When La6Co2Rh (#162) is calculated with r2SCAN+rVV10, the interband ε2 (3 eV) is 14 and the interband ε2 (5 eV) is 3.3.
When RbAuSiS3 (C2/m) is calculated with r2SCAN meta-GGA, the r2SCAN gap without the coupling is 2.12 eV.